Computed values

rutile TiO2 (P4_2/mnm), Ni at the Ti position (NiTi), charge +2, spin 1, about Cs symmetry, nucleus: O with 1 Ni at 1.87 Å and 2 Ti at 1.92 to 2.09 Å, 2.62 Å from the atom with the most spin by r²SCAN on HSE06 geometries (remark: a lower, rearranged state exists; the ground state is unsure) => ¹⁷O NQCC -7.33 MHz, Voronoi spin population of the atom 0.039 electrons
Hf1 O4 Zr1 (Pc), Ti at the Hf position complexed with the H interstitial (Ti(Hf)–H(i)), polar orthorhombic phase, Hf and Zr in alternate (001) planes, charge 0, spin 1/2, about C1 symmetry, nucleus: O with 1 H at 0.97 Å, 1 Ti at 2.15 Å, 1 Hf at 2.26 Å and 1 Zr at 2.33 Å, 2.15 Å from the atom with the most spin by r²SCAN on HSE06 geometries => ¹⁷O NQCC -6.28 MHz, Voronoi spin population of the atom 0.009 electrons
beta-Ga2O3 (C2/m), Al at the Ga position complexed with Ca at the Ga position (AlGa–CaGa), charge 0, spin 1/2, on the Ga site with 6 O at a mean 2.00 Å and the Ga site with 6 O at a mean 2.00 Å, about C1 symmetry, nucleus: O with 2 Ga at 1.87 to 1.88 Å and 1 Al at 1.90 Å, 2.6 Å from the atom with the most spin by r²SCAN on HSE06 geometries => ¹⁷O NQCC 5.11 MHz, Voronoi spin population of the atom 0.101 electrons
o-HfO2 (Pca2_1), F at the O position complexed with Mg at the Hf position (FO–MgHf), charge 0, spin 1/2, on the O site with 3 Hf at a mean 2.10 Å, about C1 symmetry, nucleus: O with 1 Mg at 2.10 Å and 2 Hf at 2.24 to 2.27 Å, with the most spin by r²SCAN on HSE06 geometries (remark: this charge is never the stable one; the electron may be partly the host's own) => ¹⁷O NQCC -12.9 MHz, Voronoi spin population of the atom 0.765 electrons
bixbyite In2O3 (Ia-3), Zn at the In position complexed with Zr at the In position (ZnIn–ZrIn), charge +1, spin 1/2, on the In site with 6 O at a mean 2.19 Å and the In site with 6 O at a mean 2.19 Å, about C1 symmetry, nucleus: O with 4 In at 2.15 to 2.27 Å, 2.66 Å from the atom with the most spin by r²SCAN on HSE06 geometries => ¹⁷O NQCC -1.27 MHz, Voronoi spin population of the atom 0.113 electrons
hafnon (HfSiO4), La at the Hf position complexed with an O vacancy defect (LaHf–VO), charge 0, spin 1/2, about Cs symmetry, nucleus: O with 1 Si at 1.61 Å, 1 Hf at 2.16 Å and 1 La at 2.31 Å, 5.65 Å from the atom with the most spin by r²SCAN on HSE06 geometries (remark: this charge is never the stable one) => ¹⁷O NQCC -2.72 MHz, Voronoi spin population of the atom 0.005 electrons
alpha-Al2O3, Y at the Al position complexed with Y at the Al position (YAl–YAl), charge -1, spin 1/2, about C1 symmetry, nucleus: O with 3 Al at 1.79 to 1.97 Å and 1 Y at 2.11 Å, 3.25 Å from the atom with the most spin by r²SCAN on HSE06 geometries (remark: the sign means little, as η is near 1) => ¹⁷O NQCC -3.06 MHz
zincite (ZnO), Cu at the Zn position complexed with In at the Zn position (CuZn–InZn), charge +1, spin 1/2, about C1 symmetry, nucleus: O with 1 Cu at 1.93 Å and 3 Zn at 1.98 to 1.99 Å, 1.93 Å from the atom with the most spin by r²SCAN on HSE06 geometries => ¹⁷O NQCC -2.07 MHz, Voronoi spin population of the atom 0.106 electrons
alpha-quartz SiO2, Ga at the Si position complexed with P at the Si position (GaSi–PSi), charge +1, spin 1/2, about C1 symmetry, nucleus: O with 1 Si at 1.69 Å and 1 Ga at 1.92 Å, with the most spin by r²SCAN on HSE06 geometries (remark: HSE06, which gave the structure, may spread the hole too far) => ¹⁷O NQCC -9.85 MHz, Voronoi spin population of the atom 0.665 electrons
rocksalt MgO, Li at the Mg position complexed with Ti at the Mg position (LiMg–TiMg), charge 0, spin 1/2, about Cs symmetry, nucleus: O with 1 Ti at 2.07 Å and 5 Mg at 2.12 to 2.20 Å, 2.07 Å from the atom with the most spin by r²SCAN on HSE06 geometries => ¹⁷O NQCC -0.41 MHz, Voronoi spin population of the atom -0.006 electrons
monoclinic ZrO2 (P21/c), Ge on Zr's site next to Ta on Zr's site, charge 0, spin 1/2, about C1 symmetry, nucleus: O with 3 Zr at 2.10 to 2.22 Å, 2.42 Å from the atom with the most spin by r²SCAN on HSE06 geometries (remark: this charge is never the stable one) => ¹⁷O NQCC -1.04 MHz, Voronoi spin population of the atom 0.064 electrons
cassiterite (SnO2), Zn at the Sn position complexed with Zn at the Sn position (ZnSn–ZnSn), charge -3, spin 1/2, about Cs symmetry, nucleus: O with 1 Sn at 2.10 Å and 2 Zn at 2.15 to 2.21 Å, with the most spin by r²SCAN on HSE06 geometries => ¹⁷O NQCC -13.0 MHz, Voronoi spin population of the atom 0.884 electrons
hexagonal La2O3 (P-3m1), Si on La's site next to Zr on La's site, charge +1, spin 1/2, about Cs symmetry, nucleus: O with 5 La at 2.45 to 2.89 Å, 3.31 Å from the atom with the most spin, mean of 2 alike by r²SCAN on HSE06 geometries (remark: this charge is never the stable one) => ¹⁷O NQCC 0.84 MHz, Voronoi spin population of the atom 0.016 electrons
cubic Y2O3, Sc at the Y position (ScY), charge +1, spin 1/2, on the Y site with 6 O at a mean 2.28 Å, about C1 symmetry, nucleus: O with 4 Y at 2.23 to 2.35 Å, 2.98 Å from the atom with the most spin by r²SCAN on HSE06 geometries => ¹⁷O NQCC -1.00 MHz, Voronoi spin population of the atom 0.041 electrons